Calculated properties

Si-H cleavage by OH⁻(aq) in SiH(SiH₃)₂-H (cluster model for Si) (1 further explicit water, etchant at 1 mol/L, associative path) was studied in DLPNO-CCSD(T)/CBS//B3LYP-D4 plus ωB97M-V/SMD solvation (remark: this method missed its lab check; with so few waters the separated reactants lie too high, so the etchant seems too reactive), where its ΔG(separated reactants → reactant complex) at 25 °C equals 26.9 kJ mol⁻¹, its ΔG‡(TS1) vs. separated reactants (Si–O formation, 25 °C) equals 40.2 kJ mol⁻¹, its ΔG(INT) vs. separated reactants (adduct, 25 °C) equals 11.5 kJ mol⁻¹, its ΔG‡ of TS2 (Si–H scission with H transfer, 25 °C) measured from the separated reactants equals 50.6 kJ mol⁻¹ and its relative free energy of the product complex (PC) at 25 °C, with the sum of the isolated reactants set to zero equals -63.6 kJ mol⁻¹.

aqueous Ti–N bond cleavage by H2O in Ti(OH)₃-NHTi(OH)₃ (oxidized Ti nitride surface cluster) (hydrolysis in pure water, 3 additional explicit water molecules) was studied in PBE0-D3(BJ)/SMD//B3LYP-D4 (remark: this method missed its lab check; includes the metal's uptake of water; the metal may hold too few waters; forms with a further bridge, which can be much lower, were left out), where its ΔG(separated reactants → reactant complex) at 25 °C equals -17.1 kJ mol⁻¹, its activation free energy ΔG‡ for breaking the Ti-N bond at 25 °C (referenced to infinitely separated reactants) equals 0.7 kJ mol⁻¹ and its relative free energy of the product complex (PC) at 25 °C, with the sum of the isolated reactants set to zero equals -60.6 kJ mol⁻¹.

HF₂⁻-induced splitting of In(OH)₂(H₂O)-AsH₂ (InAs model cluster) at its In–As bond under aqueous conditions (3 extra explicit H2O, [etchant] = 1 M, incoming ligand coordinates to the metal first) was studied in r2SCAN-D4/SMD//B3LYP-D4 (remark: this method missed its lab check; includes the metal's uptake of water; the metal may hold too few waters), where its ΔG(separated reactants → reactant complex) at 25 °C equals -26.4 kJ mol⁻¹, its ΔG‡(TS1) vs. separated reactants (In–F formation, 25 °C) equals -9.6 kJ mol⁻¹, its ΔG of the first intermediate (bond unbroken, new non-aqua ligand on the metal) vs. separated reactants at 25 °C equals -27.6 kJ mol⁻¹, its Gibbs free energy change from the isolated reactants to the second transition state (hydrogen transfer) at 25 °C equals 45.4 kJ mol⁻¹, its Gibbs free energy change at 25 °C from the separated reactants to the second intermediate, with the bond intact and a new non-water ligand on the metal center equals 11.1 kJ mol⁻¹ and its ΔG(TS3, In–F formation) vs. separated reactants at 25 °C equals 42.9 kJ mol⁻¹.

Within PBE0-D3(BJ)/SMD//B3LYP-D4, hydrolytic cleavage of the hafnium–oxygen bond of the HfO₂ model compound Hf(OH)₃-OHf(OH)₃ by H2O in an aqueous medium (hydrolysis in pure water, 3 additional explicit water molecules) (remark: this method missed its lab check; includes the metal's uptake of water; the metal may hold too few waters; forms with a further bridge, which can be much lower, were left out) is found to have a ΔG(separated reactants → reactant complex) at 25 °C of -82.5 kJ mol⁻¹, an activation free energy ΔG‡ for breaking the Hf-O bond at 25 °C (referenced to infinitely separated reactants) of -23.0 kJ mol⁻¹ and a relative free energy of the product complex (PC) at 25 °C, with the sum of the isolated reactants set to zero of -47.4 kJ mol⁻¹.

the aqueous cleavage of the In-Sb bond of InCl2(H2O)-SbH2 (a cluster model of InSb) by acid hydrolysis with H3O⁺ (3 further explicit waters, etchant at 1 mol/L, hydrolysis) was studied in ωB97M-V/C-PCM//B3LYP-D4 (remark: this method missed its lab check; includes the metal's uptake of water; the metal may hold too few waters), where its ΔG(separated reactants → reactant complex) at 25 °C equals 44.0 kJ mol⁻¹, its Gibbs energy of the first transition state relative to the separated reactants (2 H transfers, 25 °C) equals 125.2 kJ/mol, its ΔG of INT relative to isolated reactants at 25 °C (bond uncleaved, no new non-water ligand on the metal) equals 53.5 kJ mol⁻¹ and its relative free energy of the product complex (PC) at 25 °C, with the sum of the isolated reactants set to zero equals 46.1 kJ mol⁻¹.

OH⁻-induced splitting of Si(GeH₃)₃-GeH₃ (SiGe model cluster) at its Si–Ge bond under aqueous conditions (1 M etchant, 3 more waters treated explicitly, associative channel) was studied in PBE0-D3(BJ)/SMD//B3LYP-D4 (remark: this method missed its lab check), where its ΔG(separated reactants → reactant complex) at 25 °C equals 30.4 kJ mol⁻¹, its ΔG‡(TS1) vs. separated reactants (Si–O formation, 25 °C) equals 61.9 kJ mol⁻¹, its Gibbs free energy of the first intermediate (adduct) relative to the separated reactants at 25 °C equals 42.8 kJ mol⁻¹, its Gibbs free energy of the second intermediate (bond cleaved, new group on the central atom) relative to the separated reactants at 25 °C equals 42.3 kJ mol⁻¹, its ΔG(TS3, H transfer) vs. separated reactants at 25 °C equals 44.8 kJ mol⁻¹ and its relative free energy of the product complex (PC) at 25 °C, with the sum of the isolated reactants set to zero equals -28.2 kJ mol⁻¹.

Within r2SCAN-D4/SMD//B3LYP-D4, NH₂O⁻-induced splitting of Si(OH)₂F-OSi(OH)₃ (SiO₂ model cluster) at its Si–O bond under aqueous conditions (1 M etchant, 3 more waters treated explicitly, associative channel) (remark: this method missed its lab check) is found to have a ΔG(separated reactants → reactant complex) at 25 °C of -53.7 kJ mol⁻¹, a first transition-state free energy with respect to infinitely separated reactants (silicon–oxygen bond formation and hydrogen transfer, 25 °C) of -24.9 kJ mol⁻¹, a ΔG(INT) vs. separated reactants (adduct, 25 °C) of -45.6 kJ mol⁻¹, a Gibbs free energy of TS2 (Si–O bond cleavage) relative to the separated reactants at 25 °C of 10.6 kJ mol⁻¹ and a relative free energy of the product complex (PC) at 25 °C, with the sum of the isolated reactants set to zero of -31.8 kJ mol⁻¹.

Within ωB97M-V/SMD//B3LYP-D4, HF-facilitated water attack on cluster-modeled SiGe (SiH₂(GeH₃)-GeH₃) with Si-Ge bond rupture in an aqueous medium (3 additional explicit water molecules, 1 M etchant, direct pathway without adduct formation) (remark: this method missed its lab check) is found to have a ΔG(separated reactants → reactant complex) at 25 °C of 26.9 kJ mol⁻¹, a free energy of activation for the first step (Si–O bond formation with Si–Ge bond scission and H transfer) measured from the separated reactants at 25 °C of 124.2 kJ mol⁻¹, a ΔG(INT) relative to isolated reactants (bond cleaved, new group on central atom, T = 25 °C) of 118.0 kJ mol⁻¹, a Gibbs free energy of TS2 (4 H transfers) relative to the separated reactants at 25 °C of 118.3 kJ mol⁻¹ and a relative free energy of the product complex (PC) at 25 °C, with the sum of the isolated reactants set to zero of -22.4 kJ mol⁻¹.

Within ωB97M-V/C-PCM//B3LYP-D4, Si–N bond cleavage by HF together with H₃O⁺ in the silicon nitride cluster model Si(NH₂)₂F-NHSiH₃ in aqueous solution (3 extra explicit H2O, [preassociated etchant] = 1 M, associative mechanism) (remark: this method missed its lab check) is found to have a ΔG(separated reactants → reactant complex) at 25 °C of -13.8 kJ mol⁻¹, a Gibbs energy change at 25 °C on going from the separated reactants to transition state 1 (Si-F formation accompanied by 3 H transfers) of -11.6 kJ mol⁻¹, a Gibbs free energy of the first intermediate (adduct) relative to the separated reactants at 25 °C of -106.2 kJ mol⁻¹, a G(TS2) − ΣG(isolated reactants) for the Si–O bond-forming step at 25 °C of -90.3 kJ mol⁻¹, a free energy of intermediate 2 (an adduct) with respect to the isolated reactants at 25 °C of -123.9 kJ mol⁻¹ and a ΔG(INT3, adduct) vs. separated reactants at 25 °C of -95.0 kJ mol⁻¹.

the aqueous cleavage of the Sb-O bond of Sb(OH)2-OSb(OH)2 (a cluster model of the native oxide of a III-V compound of Sb) by HF2⁻ (1 M etchant, 3 more waters treated explicitly, associative channel) was studied in r2SCAN-D4/SMD//B3LYP-D4 (remark: this method missed its lab check), where its ΔG(separated reactants → reactant complex) at 25 °C equals 3.8 kJ mol⁻¹, its first transition-state free energy with respect to infinitely separated reactants (antimony–fluorine bond formation and hydrogen transfer, 25 °C) equals 23.7 kJ mol⁻¹, its Gibbs free energy of the first intermediate (adduct) relative to the separated reactants at 25 °C equals 13.6 kJ mol⁻¹, its Gibbs free energy of TS2 (2 H transfers) relative to the separated reactants at 25 °C equals 16.6 kJ mol⁻¹, its free energy of intermediate 2 (an adduct) with respect to the isolated reactants at 25 °C equals 5.8 kJ mol⁻¹ and its relative free energy of the product complex (PC) at 25 °C, with the sum of the isolated reactants set to zero equals -15.9 kJ mol⁻¹.

Within ωB97M-V/C-PCM//B3LYP-D4, the aqueous oxidation of the Ge-Ge bond of Ge(GeH3)(SiH3)(OH)-GeH3 (a cluster model of SiGe) by H2O2 (3 further explicit waters, etchant at 1 mol/L, multistep oxidation) (remark: this method missed its lab check) is found to have a ΔG(separated reactants → reactant complex) at 25 °C of 27.6 kJ mol⁻¹, a ΔG(INT) vs. separated reactants (adduct, 25 °C) of 116.7 kJ mol⁻¹, a ΔG(TS2) vs. separated reactants (Ge–O formation, Ge–Ge and O–O scission, H transfer, 25 °C) of 155.3 kJ mol⁻¹ and a relative free energy of the product complex (PC) at 25 °C, with the sum of the isolated reactants set to zero of -338.0 kJ mol⁻¹.

Ge-Si bond oxidation by CH3CO3H(aq) (SiGe under native oxide, cluster model Ge(OSiH₃)(SiH₃)₂-SiH₃) (3 additional explicit water molecules, 1 M etchant, stepwise oxidation) was studied in LC-ωPBE-D3(BJ)/SMD//B3LYP-D4 (remark: this method missed its lab check), where its ΔG(separated reactants → reactant complex) at 25 °C equals 17.4 kJ mol⁻¹, its first transition-state free energy with respect to infinitely separated reactants (silicon–oxygen bond formation and hydrogen transfer, 25 °C) equals 85.1 kJ mol⁻¹, its G_rel (intermediate, scissile bond intact, 25 °C, zero at separated reactants) equals 76.8 kJ mol⁻¹, its Gibbs energy of the second transition state relative to the separated reactants (Ge-O forms, Ge-Si breaks, O-O breaks and H transfer, 25 °C) equals 100.8 kJ/mol and its relative free energy of the product complex (PC) at 25 °C, with the sum of the isolated reactants set to zero equals -424.8 kJ mol⁻¹.